La2NiTiO6 [P4/mmm], at 6 GPa by PBEsol => unit-cell parameter a 3.844 Å, lattice constant c 7.575 Å, volumetric mass density 7.127 g cm⁻³, average nearest-neighbor distance 2.045 Å, mean Ti-site bond distance (CN = 6) 1.912 Å
MgMnSeTe [Pmm2, No. 25] by PBEsol+U (remark: not the ground state; without LO-TO splitting) => highest optical phonon frequency at Γ 270 cm⁻¹
NiCuAl2 intermetallic [P4/mmm, No. 123] by PBE => atomic volume 13 Å^3/atom
Sr2SbVO6 [P4/mmm, No. 123] by revPBE => average DOS within approximately ±0.2 eV of the Fermi level 0.236 states/eV per atom, degree of spin polarisation around EF 78.82 %, largest local magnetic moment (spin contribution) 1.442 μB
Sb2SSeTe [R3m, No. 160] by PBE+D3(BJ) => bulk elastic modulus 42 GPa
tin zinc oxide Sn7ZnO8 [Cm, No. 8] by rev-vdW-DF2 => heat of formation -1.3 eV per atom
InGa2N3 [I-4m2] by r²SCAN+D3(BJ) => lowest optical phonon frequency at Γ (imaginary shown as negative) 124.6 cm⁻¹
MgSO [R3m, No. 160], -0.8% biaxial strain in the (0001) plane by optB86b-vdW => atomic volume 14 Å^3/atom
wurtzite SiGe [P63mc], -2% uniaxial strain along [1-100] by r²SCAN => atomic volume 21 Å^3/atom
Cd4Hg2SeS5 [P3m1, No. 156], +4.5% biaxial strain in the (11-20) plane, other dimensions held by PET-OMAD-S+D3(BJ) (machine-learned potential) => E_strain 39.45 meV/atom, mean biaxial stress (tension positive) 5.185 GPa
cadmium zinc platinum fluoride CdZnPt2F12 [P-1, No. 2] by SevenNet-0+D3(BJ) (machine-learned potential) (remark: without LO-TO splitting) => highest optical phonon frequency at Γ 594 cm⁻¹
Ni3Cu3Sn2 intermetallic [Pmm2, No. 25], +1.2% uniaxial strain along [001] by PBE => longest Ni–X distance (X = first-shell neighbor) 2.857 Å, average transverse strain -0.439 %
niobium platinum selenide NbPtSe4 [P2_1/m, No. 11] by rev-vdW-DF2 => mean Nb-site bond distance (CN = 6) 2.626 Å
lead iridium oxide Pb2Ir2O5 [P4/mmm, No. 123] by MACE-MPA-0 (machine-learned potential) => atomic volume 14 Å^3/atom
Cd5S3Se2 [R3m] by PET-OMat-S (machine-learned potential) => heat of formation -0.6 eV per atom
K2PtCl6-type Rb2HfCl6 by PET-OMat-S+D3(BJ) (machine-learned potential) => arithmetic mean of the Voigt and Reuss shear moduli 6.18 GPa, Hill-averaged Young's modulus 16.09 GPa, C11 19.15 GPa, C12 10.72 GPa, C44 7.99 GPa, ν (Hill average) 0.302